Simulation summary

Co at the fcc Ir Σ9 (221)[1-10] symmetric tilt GB, substituting for Ir 2.4 Å from the boundary plane, one solute atom per 0.89 nm² by r²SCAN (remark: this method missed its lab check) → energy change on moving the solute from a substitutional site in bulk Ir to the segregation site 0.13 eV